Simulation summary

* VP₂ in C2/m: DFT (PBEsol) lowest optical phonon frequency at Γ (imaginary shown as negative) 220.9 cm^-1
* HfNbSnC in P-3m1: SevenNet-l3i5 (machine-learned potential) polycrystalline shear modulus in the Voigt-Reuss-Hill approximation 48.85 GPa, aggregate Young's modulus Y (VRH) 131.1 GPa, elastic constant C11 205.4 GPa, elastic constant C12 95.24 GPa, elastic constant C13 111.0 GPa, elastic constant C33 200.0 GPa
* RuZn2Al6 in P-62m: PET-OMat-S (machine-learned potential) lowest optical phonon frequency at Γ (imaginary shown as negative) 69.80 cm^-1
* In₂GaAl₂As₅ in I-4m2, at the lattice parameters of In₂GaAl₂P₅: optB86b-vdW computed bandgap energy 1.06 eV
* Rb₂MgO₂ in Ibam: DFT (PBEsol) volume 18.7 A^3/atom
* magnetite (Fe₃O₄), external pressure of 20 GPa: DFT (PBEsol) computed bandgap energy 0.00 eV
* NbNiPd in I4mm: hybrid DFT (HSE06) (remark: doubtful: differences from other cells or methods may come from unequal k-meshes, smearings or other settings) lowest optical phonon frequency at Γ (imaginary shown as negative) 155.4 cm^-1
* TaGaSeCl₄ in C2, uniaxial [100] strain of -2%: M05-2X computed direct gap Eg,dir 4.937 eV
* GaAlN2 in P4/mmm: DFT (r2SCAN) lowest optical phonon frequency at Γ (imaginary shown as negative) 237.9 cm^-1
* Zr₃Pt₄As₄ in I-42m: DFT (PBEsol) volume 20.4 A^3/atom
* MgVGe in P4/nmm: DFT (PBEsol) DOS near EF (about ±0.2 eV) 0.532 states/eV per atom, polycrystalline shear modulus in the Voigt-Reuss-Hill approximation 51.85 GPa, aggregate Young's modulus Y (VRH) 132.0 GPa, elastic constant C11 139.9 GPa, elastic constant C12 94.25 GPa, elastic constant C13 50.19 GPa
* Al₃Y₂GaN₆ in P-6m2: DFT (r2SCAN) ρ 4.446 g/cm^3, avg. NN distance rNN 2.040 angstrom, a-axis length 3.669 angstrom, lattice parameter c 13.21 angstrom, average of the 5 shortest interatomic distances from the Al site 2.152 angstrom